Calculated properties

| crystal | space group | system | method | result |
|---|---|---|---|---|
| WSSe | R3m | +1% (0001) biaxial strain | LDA | strain energy 2.962 meV/atom; half-trace of the in-plane stress tensor (compression negative) 2.692 GPa |
| Ag₂Cu₃In | P6̄2m | - | PBEsol | formation energy 0.08 eV per atom |
| Ba₂CaF₆ | Immm | - | HSE06 | theoretical bandgap energy 8.66 eV |
| FePtRhGe | F4̄3m | - | PBEsol | net magnetization 0.79 μ_B/atom |
| Mn₂FeGe | F4̄3m | - | PBEsol+DMFT | largest persistent d-electron local moment in the paramagnet 2.494 μB; largest equal-time local magnetic moment of any d shell 2.885 μB |
| Fr₂RbBiH₃F₃ | Fmm2 | - | r²SCAN | theoretical bandgap energy 2.36 eV |
| LiTl4Br3I2 | C2/m | - | PET-MAD-S 1.6 (machine-learned potential) | cell volume per atom 36.7 Å^3/atom |
| CaCd₂ZnO₄ | Imma | - | evGW0@r²SCAN | theoretical direct band gap 1.864 eV |
| Co₃N (tricobalt nitride) | P6₃22 | - | r²SCAN | net magnetization 0.93 μ_B/atom |
| PbZn3Se2Te2 | Amm2 | - | LDA | cell volume per atom 26.5 Å^3/atom |
| TiFe2Ga | Fm-3m | - | MS2 | net magnetization 0.19 μ_B/atom |
| MgYScHfO₆ | R3 | (0001)-plane biaxial strain: -3.6%, cell clamped out of plane | r²SCAN | ε_s 13.7 |